* wurtzite GaN [P63mc], point defect N_Ga, total magnetization (μB): 1 for q = -1, 2 for q = -2: r²SCAN (remark: the spin is unsure; such barriers missed their lab check, and real ones can be far lower) classical electron capture barrier at charge -1 from the configuration coordinate diagram 0.09 eV, Marcus electron-capture barrier, q = -1 0.09 eV, activation barrier for capture of a hole at charge -2, Marcus model 0.90 eV
* baddeleyite (ZrO2), point defect Te_O, O sublattice position coordinated by 4 Zr atoms, mean separation 2.21 Å, total spin magnetization 0 μB (charge state +4), 1 μB (charge state +3): HSE (remark: it has rearranged away from the named sites; one charge is never the lowest (negative U); an unsure charge correction; from an extrapolated curve; such barriers missed their lab check, and real ones can be far lower) classical electron capture barrier at charge +4 from the configuration coordinate diagram 0.24 eV
* 4H-SiC [P63mc], Ga_Si-V_C complex, hk pair with h on the Si sublattice and k on the C sublattice, net magnetic moment 0 μB when the charge is +1 and 1 μB when it is 0: HISS (remark: from an extrapolated curve; such barriers missed their lab check, and real ones can be far lower) classical electron capture barrier at charge +1 from the configuration coordinate diagram 0.31 eV
* baddeleyite-type HfO2, point defect C_i, spin state with total moment 1 μB for defect charge +3 and 0 μB for defect charge +2, metastable form of the defect at charge +3: HSE (remark: one charge is never the lowest (negative U); such barriers missed their lab check, and real ones can be far lower) classical electron capture barrier at charge +3 from the configuration coordinate diagram 1.63 eV, Marcus electron-capture barrier, q = +3 2.13 eV
* zinc-blende SiGe [F-43m], Ga on Si's site next to a vacancy of Si, an ordered alloy, net spin 1 μB at charge 0 and 0 μB at charge -1: HISS (remark: the same atoms are lower as another defect; the spin is unsure; may be a broken-symmetry spin state; one vibration describes it poorly; from an extrapolated curve; such barriers missed their lab check, and real ones can be far lower) classical electron capture barrier at charge 0 from the configuration coordinate diagram 1.65 eV
* β-Si3N4 [P63/m], Pd on Si's site, net spin 2 μB at charge 0 and 3 μB at charge -1: HSE (remark: the spin is unsure; a lower electronic state was found; such barriers missed their lab check, and real ones can be far lower) ΔE_b for hole capture, q = -1 (classical, from potential energy curves along the configuration coordinate) 0.40 eV, activation barrier for capture of a hole at charge -1, Marcus model 0.18 eV
* β-Ga2O3, point defect V_O, on O bonded to 3 Ga at 1.91 Å on average, magnetization 1 μB per cell at charge +1 and 0 μB per cell at charge 0, not the lowest-energy form at charge 0: HISS (remark: one charge is never the lowest (negative U); such barriers missed their lab check, and real ones can be far lower) classical electron capture barrier at charge +1 from the configuration coordinate diagram 0.05 eV, Marcus electron-capture barrier, q = +1 0.02 eV
* diamond-cubic Ge, point defect Ti_i, total magnetization (μB): 2 for q = +2, 3 for q = +1: HSE (remark: from an extrapolated curve; such barriers missed their lab check, and real ones can be far lower) ΔE_b for hole capture, q = +1 (classical, from potential energy curves along the configuration coordinate) 0.03 eV
* α-Al2O3, point defect P_Al, total magnetization (μB): 0 for q = 0, 1 for q = -1: r²SCAN (remark: from an extrapolated curve; such barriers missed their lab check, and real ones can be far lower) classical electron capture barrier at charge 0 from the configuration coordinate diagram 0.17 eV, Marcus electron-capture barrier, q = 0 0.07 eV
* InGaZnO4 [P2/m], interstitial N, with its cations ordered, net spin 0 μB at charge +5 and 1 μB at charge +4: r²SCAN (remark: one charge is never the lowest (negative U); an unsure charge correction; the carrier changes its orbital on the way; one charge would lose its carrier to a band; such barriers missed their lab check, and real ones can be far lower) ΔE_b for hole capture, q = +4 (classical, from potential energy curves along the configuration coordinate) 0.84 eV
* c-Si, point defect Ag_Si, total magnetization (μB): 2 for q = +1, 1 for q = 0: DD-r2SCAN (remark: the spin is unsure; from an extrapolated curve; such barriers missed their lab check, and real ones can be far lower) classical electron capture barrier at charge +1 from the configuration coordinate diagram 1.95 eV
* alpha-quartz SiO2 [P3221], vacancy of O, net spin 0 μB at charge 0 and 1 μB at charge -1: HISS (remark: the same atoms are lower as another defect; such barriers missed their lab check, and real ones can be far lower) classical electron capture barrier at charge 0 from the configuration coordinate diagram 0.35 eV